Calculated properties

Within HSE06+D3(BJ), ordered TiS1.5Se0.5 in Pm (remark: doubtful: it includes the strain energy of another functional's geometry) is found to have an E_f of -1.48 eV per atom.
Within TM, LaMnNP in P4/nmm (spins ferromagnetic) (remark: doubtful: it includes the strain energy of another functional's geometry) is found to have an E_f of -1.23 eV per atom.
CaNbS3 in Pm-3m was studied in rMS-RPBEl, where its E_f equals -1.09 eV per atom.
Within SevenNet-0+D3(BJ) (machine-learned potential), C8H6Br4 in P-1 is found to have an E_f of -0.15 eV per atom.
Within revTPSS, Sn3Ge2Si7 in P3m1 (remark: doubtful: it includes the strain energy of another functional's geometry) is found to have an E_f of 0.14 eV per atom.
Within mBEEF, Cu5PdSn2 in Pmm2 (remark: doubtful: it includes the strain energy of another functional's geometry) is found to have an E_f of -0.14 eV per atom.
Within DFT-LDA, ordered Si0.5Ge0.4Sn0.1 in Imm2 (remark: doubtful: it includes the strain energy of another functional's geometry) is found to have an E_f of 0.05 eV per atom.
Ba2O6RuTi in P4/mmm was studied in MACE-MPA-0 (machine-learned potential), where its E_f equals -2.55 eV per atom.
H6MnNaRb2 in P-3m1 was studied in AM05, where its E_f equals -0.17 eV per atom.
H4Na2Ni in I4/mmm was studied in HSE06 hybrid DFT, where its E_f equals -0.19 eV per atom.
Ag2CuNTe4 in P-421m was studied in OFR2 (remark: doubtful: it includes the strain energy of another functional's geometry), where its E_f equals 0.27 eV per atom.
AuRhTa in I4mm was studied in DFT (PBEsol), where its E_f equals -0.37 eV per atom.
Within r2SCAN meta-GGA, NbVPt6 in P4/mmm is found to have an E_f of -0.59 eV per atom.
YLuZr6Cu4 in I4mm was studied in MACE-MPA-0 (machine-learned potential), where its E_f equals -0.12 eV per atom.
Within SOGGA11, Nb6Mo5Ti in Immm is found to have an E_f of -0.11 eV per atom.
Within RPA@r²SCAN, HfRh5 in Cmmm is found to have an E_f of -0.46 eV per atom.